When Hf3SnO8 (P2) is calculated with Miller's rule for second-harmonic generation (r²SCAN's χ⁽²⁾, scaled to HSE06's gap), the d_eff (1064 nm, best phase-matching direction) is 0.23 pm/V. When tetragonal ordered Zr0.75Ti0.25O2 (I-42m, no. 121) is calculated with Miller's rule for second-harmonic generation (r²SCAN's χ⁽²⁾, scaled to HSE06's gap), the d_eff (1064 nm, best phase-matching direction) is 0.23 pm/V.